Calculated properties

Crystal; Symmetry; Case; Theory; Photon energy at which the absorption coefficient reaches 10 μm⁻¹ [eV]; Spectral reflectance at 589 nm [%]; Refractive index at a wavelength of 589 nm; Extinction coefficient k at 589 nm; Refractive index at a wavelength of 193 nm; Extinction coefficient k at 193 nm; expt.
Ga2HfO5; Cmcm; -; revTPSS; 4.822; 11.95; 2.057; 0.000; 2.325; 0.974; -
trigonal Al3B3N3P2Sb; No. 157; biaxially strained by +1.5% in the (0001) plane; DFT-HSE06; 3.290; 22.98; 2.841; 0.041; 2.501; 1.631; -
monoclinic Mg2O7Ta2; No. 12; -; DFT-HSE06; 6.091; 8.926; 1.852; 0.000; 2.535; 0.457; -
tetragonal Mg4S2SeTe; No. 123; -; DFT-PBEsol; 3.516; 23.85; 2.909; 0.011; 2.313; 2.225; -
orthorhombic SiS2; Ibam; -3% biaxial strain in the (010) plane; r2SCAN+D3(BJ); 4.392; 14.66; 2.241; 0.000; 2.980; 1.367; -
cubic double perovskite strontium aluminum tantalate; -; biaxially strained by +0.5% in the (110) plane; DFT-HSE06; 5.487; 11.62; 2.034; 0.000; 2.258; 1.650; -
tetragonal Na2Se4SiZn; No. 121; -; DFT-HSE06; 3.883; 15.00; 2.264; 0.000; 2.089; 1.181; -
monoclinic ordered GeTe0.5S1.5; No. 5; +1% strain along the [010] axis, no transverse cell relaxation; HSEsol; 3.089; 21.01; 2.692; 0.000; 2.015; 1.847; -
rhombohedral Ba2BiO6Sb; -; biaxially strained by +0.5% in the (0001) plane; GW (G0W0@HSE06); 4.511; 13.11; 2.135; 0.000; 2.321; 1.053; -
rhombohedral BrF2Na; No. 166; biaxially strained by -2.4% in the (0001) plane; DD-RSH-CAM; 9.370; 3.962; 1.497; 0.000; 1.621; 0.001; -
tetragonal AlH5Na2; No. 123; +3.6% biaxial strain parallel to (110), zero out-of-plane strain; DFT-PBEsol; 4.383; 9.756; 1.908; 0.001; 2.050; 1.771; -
tetragonal HfO6Sr2Ti; No. 123; at 5 GPa; DFT-r2SCAN; 3.685; 15.08; 2.270; 0.000; 2.197; 0.647; -
tetragonal BLiSe2; No. 122; -; DD-r2SCANH; 5.025; 17.45; 2.435; 0.000; 3.111; 1.565; -
molybdic anhydride-II; -; +3% shear, axes [100] and [010]; r2SCAN+rVV10; 3.375; 20.51; 2.656; 0.000; 1.604; 1.304; unstrained MoO3 (Pnma): refractive index 2.3
tetragonal NbO5V; No. 129; -; HSE06+D3; 4.299; 13.30; 2.148; 0.000; 1.975; 1.029; -
Ti3Ni3GeSi2; Imm2; -; DFT-PBEsol; 1.431; 58.02; 5.340; 3.268; 1.544; 2.492; -
cubic CdS4Sn3; No. 215; -; r2SCAN+rVV10; 1.633; 29.60; 3.021; 0.998; 1.331; 2.252; -
monoclinic As2In2SSeZn2; No. 6; +1.12% shear, axes [100] and [010]; DFT-HSE06; 2.727; 25.77; 3.050; 0.180; 1.935; 2.346; -
trigonal Al2LaLuO6; No. 164; -; DFT-PBEsol; 4.628; 12.52; 2.095; 0.000; 2.552; 0.906; -
tetragonal As4Mg2SiSn; No. 82; biaxially strained by -1% in the (100) plane; DFT-PBEsol; 1.818; 42.56; 4.356; 1.284; 1.227; 2.433; -
tetragonal BeCu2GeS4; No. 82; -1.5% biaxial strain parallel to (001), zero out-of-plane strain; DFT-HSE06; 3.216; 20.52; 2.656; 0.000; 2.874; 1.209; -
orthorhombic LuN4O2Ta2Y; No. 42; -; DFT-HSE06; 2.393; 29.89; 3.411; 0.056; 2.073; 1.577; -
cubic C2N4Si; No. 224; biaxially strained by +2.4% in the (111) plane; TASK; 5.646; 5.360; 1.603; 0.000; 1.991; 1.359; -
cubic Cs2F6RbSb; No. 225; -; PBE0; 5.968; 4.596; 1.546; 0.000; 2.052; 0.602; -
orthorhombic BaIn4O7; No. 59; -; DFT-PBEsol; 2.692; 16.70; 2.334; 0.302; 1.965; 0.670; -
PbTiAs2O8; C2/m; on the lattice of BaTiAs2O8; DFT-r2SCAN; 3.567; 13.35; 2.151; 0.000; 1.995; 1.248; -
orthorhombic plumbous oxide; -; +2% strain along the [010] axis, no transverse cell relaxation; AK13; 3.561; 17.45; 2.435; 0.000; 2.057; 1.450; unstrained PbO (massicot, Pbcm): refractive index 2.51 (at 589 nm)
tetragonal AgAsBaO4; No. 112; fixed BaAgPO4 cell; DFT-PBEsol; 4.727; 10.83; 1.979; 0.052; 2.088; 0.835; -
tetragonal F4In2Pb; No. 139; -; HLE17; 3.042; 15.02; 2.266; 0.000; 1.423; 0.666; -
trigonal BrSbTe; No. 156; -; r2SCAN+D3(BJ); 1.787; 41.34; 4.415; 0.887; 0.751; 1.614; -
orthorhombic BiIn2LaO6; No. 31; +1% biaxial strain parallel to (010), zero out-of-plane strain; DFT-r2SCAN; 3.758; 16.45; 2.364; 0.000; 2.159; 1.365; -
cubic Cl6Fr2KSc; No. 225; fixed Fr2KAlCl6 cell; AK13; 5.052; 5.965; 1.646; 0.000; 1.255; 0.672; -